Simulation summary

| compound | case | method | remark | result |
|---|---|---|---|---|
| amorphous oxide with a metal composition of In:Ga:Zn = 1:3:2 | Ga atom (bonded to 4 O at 1.82 to 1.86 Å) (the 3rd highest in coupling of 3 such), melt-quench model no. 7, without defects | r²SCAN | such values missed their lab check; a learned potential made the glass; the sign means little, as η is near 1 | C_Q(⁷¹Ga) -14.2 MHz; quadrupole asymmetry parameter η 0.95 |
| amorphous InGaZnO4 of low density (4.75 g/cm³) | Ga atom (bonded to 4 O at 1.83 to 1.88 Å), defect-free, quenched sample 4 | r²SCAN | such values missed their lab check; a learned potential made the glass | C_Q(⁷¹Ga) 15.5 MHz; quadrupole asymmetry parameter η 0.22 |
| amorphous oxide with a metal composition of In:Ga:Zn = 4:1:1 | Ga atom (bonded to 4 O at 1.82 to 1.92 Å), melt-quench model no. 3, without defects | r2SCAN with semicore states | such values missed their lab check; a learned potential made the glass | C_Q(⁷¹Ga) -15.2 MHz |
| non-crystalline Ga₂O₃ | Ga atom (bonded to 5 O; 3.41 Å from the defect) at interstitial H (charge -1; as H on metal; nearest metals Ga at 1.5 Å, Ga at 2.9 Å, Ga at 2.9 Å, Ga at 3.0 Å and Ga at 3.3 Å) | HSE06 on r2SCAN geometries | such values missed their lab check; a learned potential made the glass; usually not the lowest form at this charge | C_Q(⁷¹Ga) 13.1 MHz |
| amorphous Ga-Zn-O with Ga:Zn = 5:1 | Ga atom (bonded to 4 O at 1.81 to 1.85 Å), melt-quench model no. 2, without defects | LAK on r2SCAN geometries | such values missed their lab check; a learned potential made the glass | C_Q(⁷¹Ga) 11.8 MHz |
| amorphous oxide with a metal composition of In:Ga:Zn = 1:4:1 | Ga atom (neighbours O at 1.80, 1.82, 1.83 and 1.94 Å; nearest metal Ga at 3.13 Å; 2.49 Å from the defect) at interstitial H (charge +1; as a hydroxyl; nearest metals Ga at 2.5 Å, Zn at 2.5 Å, In at 3.0 Å, Ga at 3.4 Å and In at 3.4 Å) | r²SCAN | such values missed their lab check; a learned potential made the glass | C_Q(⁷¹Ga) 17.7 MHz; quadrupole asymmetry parameter η 0.43 |
| amorphous In-Ga-O with In:Ga = 1:5 | Ga atom (bonded to 4 O; 3.03 Å from the defect) at interstitial H (charge -1; as H on metal; nearest metals Ga at 1.5 Å, Ga at 2.5 Å, In at 2.5 Å, Ga at 3.0 Å and Ga at 3.2 Å) | LAK on r2SCAN geometries | such values missed their lab check; a learned potential made the glass; usually not the lowest form at this charge; includes a lasting rearrangement of the glass | C_Q(⁷¹Ga) 17.5 MHz |
| amorphous oxide with a metal composition of In:Ga:Zn = 1:2:1 | Ga atom (bonded to 4 O; 3.27 Å from the defect) at interstitial H (charge +1; as a hydroxyl; nearest metals Zn at 2.3 Å, Ga at 2.5 Å, In at 2.7 Å, Zn at 2.8 Å and Ga at 3.0 Å) | LAK on r2SCAN geometries | such values missed their lab check; a learned potential made the glass; includes a lasting rearrangement of the glass | C_Q(⁷¹Ga) 16.0 MHz |
| amorphous In-Ga-O with In:Ga = 1:1 | Ga atom (bonded to 5 O; to 4 O without the defect; 2.58 Å from the defect) at interstitial H (charge -1; as H on metal; nearest metals In at 1.9 Å, In at 2.0 Å, Ga at 2.6 Å, In at 2.9 Å and Ga at 3.4 Å) | HSE06 on r2SCAN geometries | such values missed their lab check; a learned potential made the glass; usually not the lowest form at this charge; includes a lasting rearrangement of the glass | C_Q(⁷¹Ga) -10.3 MHz |
| amorphous Ga-Zn-O with Ga:Zn = 1:1 | Ga atom (with a share of the trapped electrons; neighbours O at 1.82, 1.92 and 1.96 Å; nearest metal Zn at 2.43 Å; 1.38 Å from the defect) at an O vacancy (charge 0; the missing O was bonded to 2 Ga and 1 Zn; nearest metals Ga at 1.4 Å, Zn at 1.8 Å, Ga at 2.1 Å, Ga at 3.3 Å and Zn at 3.3 Å) | r²SCAN | such values missed their lab check; a learned potential made the glass | C_Q(⁷¹Ga) -22.8 MHz; quadrupole asymmetry parameter η 0.51 |
| amorphous Ga-Zn oxide (Ga:Zn = 1:2) | Ga atom (bonded to 5 O; 3.85 Å from the defect) at an O vacancy holding two H (charge +2; as one H on metal and a hydroxyl; the missing O was bonded to 1 Ga and 3 Zn; nearest metals Ga at 1.9 Å, Zn at 1.9 Å, Zn at 2.1 Å, Zn at 2.8 Å and Zn at 3.3 Å) | LAK on r2SCAN geometries | such values missed their lab check; a learned potential made the glass | C_Q(⁷¹Ga) -11.4 MHz |
| amorphous oxide with a metal composition of In:Ga:Zn = 1:1:2 | Ga atom (bonded to 5 O; to 4 O without the defect; 2.50 Å from the defect) at interstitial H (charge -1; as a hydroxyl; nearest metals Zn at 2.3 Å, Zn at 2.3 Å, Ga at 2.5 Å, Ga at 2.8 Å and In at 3.0 Å) | LAK on r2SCAN geometries | such values missed their lab check; a learned potential made the glass; metals trap two of the electrons, and in HSE06 such forms are almost never as stable as charge +1 | C_Q(⁷¹Ga) -10.2 MHz |
| amorphous oxide with a metal composition of In:Ga:Zn = 4:2:3 | Ga atom (bonded to 5 O; to 4 O without the defect; 3.06 Å from the defect) at an O vacancy holding two H (charge +2; as one H on metal and a hydroxyl; the missing O was bonded to 3 In and 1 Zn; nearest metals In at 2.0 Å, Zn at 2.1 Å, In at 2.3 Å, In at 2.7 Å and Ga at 3.1 Å) | LAK on r2SCAN geometries | such values missed their lab check; a learned potential made the glass | C_Q(⁷¹Ga) 18.1 MHz |